| Formula | System | Theory | Remark | Harmonic vibrational frequency [cm⁻¹] |
|---|---|---|---|---|
| α-cristobalite SiO2(101) with 4.9 single silanols per nm² | loss peak (mostly the C-H stretch of CH bonded to two C and Ru) in the infrared difference spectrum (after less before, reacting groups only, field normal to the surface, 20 cm-1 line width) of the step O-Ru(C5H5)(CO)2* + H2O → O-Ru(OH)(CO)2* + CpH (earlier: RuCpEt(CO)2 binds at O-H and loses Et as C2H6), 1.6 nm² cell | r2SCAN+rVV10 | such values missed their lab check in r2SCAN+rVV10; the product may have lower forms | 3244 |